{"compound": "indium zinc oxide (amorphous, 1 In per 3 Zn)", "system": "O atom (bonded to 3 In and 1 Zn; to 2 In and 2 Zn without the defect; 3.17 Å from the defect) at an O vacancy (charge +2; the missing O was bonded to 3 In and 1 Zn; nearest metals In at 2.0 Å, Zn at 2.3 Å, In at 2.4 Å, In at 2.7 Å and In at 3.5 Å)", "method": "r²SCAN", "remark": "such values missed their lab check; a learned potential made the glass; includes a lasting rearrangement of the glass; the sign means little, as η is near 1", "nuclear quadrupole coupling constant C_Q of ¹⁷O [MHz]": -3.09, "quadrupolar asymmetry": 0.96}
{"compound": "ZrHfO4", "space_group": "Pc, no. 7", "system": "La-vacancy pair (La_Zr–V_O), polar orthorhombic phase, Hf and Zr in alternate (001) planes, charge 0, spin 1/2, on the O site with 1 Hf and 2 Zr at a mean 2.11 Å, about C1 symmetry, nucleus: Hf with 6 O at 2.04 to 2.20 Å, with the most spin", "method": "PBEsol on HSE06 geometries", "remark": "the isotropic part lacks core polarization", "isotropic hyperfine coupling constant of ¹⁷⁷Hf [MHz]": 151, "¹⁷⁷Hf anisotropic hyperfine parameter b (A∥ = a + 2b) [MHz]": 11.4}
{"compound": "SnF4(001) facet", "system": "ligand transfer F* + GeCl4 → Cl* + GeFCl3, which hands Cl to a top Sn atom (originally bonded to 6 F), 1.65 nm² surface cell", "method": "rev-vdW-DF2//r2SCAN+rVV10", "remark": "r2SCAN+rVV10 missed its lab check on barriers", "ΔE‡ relative to the adsorbed state [eV]": 0.84, "energy of the transition state relative to the isolated reactants [eV]": 0.58, "backward barrier from the adsorbed product state [eV]": 1.16, "overall activation barrier including product desorption (maximum energy increase from any state to a subsequent one) [eV]": 0.84}
{"compound": "bare monoclinic ZrO2(-111)", "system": "surface Zr atom (bonded to 6 O, and to N of the adsorbate; 0.8 Å below the adsorbate-free surface's top heavy atom; one of 2 alike) beside intact adsorbed Ta(NMe2)5, coverage 0.75 per nm²", "method": "HSE06 ΔSCF on r2SCAN+rVV10 geometries", "remark": "its lab check passed, but had no case like this; partly dissociated, with a bond stretched by over 18%; its calibration, in a metal, may not carry over; less sure for a transition metal in a compound", "EB(Zr 3d5/2) (adsorbate-free surface E_vac = 0, calibrated to one experimental line) [eV]": 186.61}
{"compound": "the reaction Ir(MeCp)(cod)* → Ir(cyclo[C(CH2)CHCHCHCH])(cod)* + H* on Ir(111) precovered with 5.0 O per nm²", "system": "1.61 nm² cell, cod: 1,5-cyclooctadiene", "method": "harmonic transition-state theory on r2SCAN+rVV10//rev-vdW-DF2", "remark": "the same calculation in rev-vdW-DF2 missed its lab check on clean surfaces' barriers; any barrier to entering the layer is left out; may be too fast, as any rise to the separated fragments isn't counted", "log10 of the reactive sticking coefficient at 300 °C, neglecting site blocking by the layer": 0.0}
{"compound": "Hf0.5Zr0.5O2 (orthorhombic, (100) orientation) on SiO2 (amorphous)", "system": "O vacancy (charge 0; 1.9 Å into the amorphous SiO2 from the interface; nearest its centre are Si at 1.2 Å, Si at 1.3 Å and O at 2.1 Å) in a stack", "method": "PBEsol on HSE06 geometries", "remark": "atoms' shifts narrowly missed their lab check; one small model of the interface; the alloy is an ordered stand-in", "defect-induced initial-state Si 2p core-level shift for one atom 1.2 Å from the defect center [eV]": 0.05, "defect-induced initial-state Si 2p core-level shift for one atom 1.3 Å from the defect center [eV]": -0.04, "defect-induced initial-state O 1s core-level shift for one atom 2.1 Å from the defect center [eV]": 0.18, "defect-induced initial-state O 1s core-level shift for one atom 2.3 Å from the defect center [eV]": 0.12, "defect-induced ΔEB(O 1s) (initial state, averaged over 2 atoms 2.5 Å from the defect center) [eV]": -0.01, "defect-induced initial-state O 1s core-level shift for one atom 2.6 Å from the defect center [eV]": 0.02}
{"compound": "hexagonal La2O3", "system": "N substitutional on O, overall spin moment 1 μB when the defect charge is +6, 0 μB when it is +5, metastable arrangement when it is +5", "method": "DD-r2SCAN", "remark": "it has rearranged away from the named sites; one charge is never the lowest (negative U); an unsure charge correction; the host also self-traps holes; from an extrapolated curve; such barriers missed their lab check, and real ones can be far lower", "hole capture barrier Eb (classical, CCD, initial charge state q = +5) [eV]": 0.10, "hole capture barrier from Marcus theory (initial charge state +5) [eV]": 0.11}
{"compound": "amorphous 1:1:2 indium-gallium-zinc oxide", "system": "O atom (bonded to 3 In and 1 Zn; 2.99 Å from the defect) at interstitial H (charge -1; as H on metal; nearest metals Zn at 1.7 Å, Zn at 1.8 Å, Zn at 2.8 Å, Zn at 3.0 Å and In at 3.0 Å)", "method": "LAK on r2SCAN geometries", "remark": "such values missed their lab check; a learned potential made the glass; usually not the lowest form at this charge", "nuclear quadrupole coupling constant C_Q of ¹⁷O [MHz]": 1.90}
{"compound": "O interstitial in an amorphous In-Zn mixed oxide (In:Zn = 5:1 by moles of metal)", "system": "avg. over sites", "method": "DD-PBE0 + transition-state theory with r2SCAN prefactors", "remark": "a learned potential made the glass; not checked against measurements; it may sooner change its charge at most sites; a lower hop is often missed", "decimal logarithm of the lowest-barrier hop rate per second for the O–O dimer bond shifting to another pair of O, charge 0, at 100 °C": -7.1, "decimal logarithm of the lowest-barrier hop rate per second for the O–O dimer bond shifting to another pair of O, charge 0, at 250 °C": -1.3, "decimal logarithm of the lowest-barrier hop rate per second for the O–O dimer bond shifting to another pair of O, charge 0, at 400 °C": 1.9}
{"compound": "amorphous 1:4:1 indium-gallium-zinc oxide", "system": "O atom (neighbours Ga at 1.95 Å (which has 5 O), Ga at 2.10 Å (5 O), In at 2.14 Å (5 O), In at 2.17 Å (6 O); 2.45 Å from the defect) at an O vacancy (charge 0; the missing O was bonded to 1 In, 2 Ga and 1 Zn; nearest metals Ga at 1.5 Å, Zn at 1.7 Å, Ga at 2.3 Å, In at 2.3 Å and Ga at 3.5 Å)", "method": "r²SCAN", "remark": "such values missed their lab check; a learned potential made the glass", "nuclear quadrupole coupling constant C_Q of ¹⁷O [MHz]": -2.26, "quadrupolar asymmetry": 0.49}
{"compound": "hydroxylated ZnO(10-10) (wurtzite) with 3.0 terminal OH, 3.0 bridging OH and 3.0 H2O per square nanometre", "system": "reaction O-H* + WF6 → O-WF5* + HF (first ligand exchange), 1.34 nm² surface cell", "method": "RPBE//r2SCAN+rVV10", "remark": "not checked against measurements; other bonds change too", "reactant adsorption energy (negative if bound) [eV]": -0.24, "reaction energy from separated reactants to separated products [eV]": 0.03, "E(adsorbed products) − E(separated reactants), before desorption [eV]": -0.12, "energy needed to release the adsorbed product into the gas phase [eV]": 0.15}
{"compound": "rs-AlN with 4.17 cation% B and 4.17 cation% Gd", "system": "no applied stress, one SQS realization with cell contents Al44B2Gd2N48", "method": "r2SCAN+rVV10", "effective coordination number (ECN) of N": 5.2, "mean bond length at N sites [Å]": 1.972}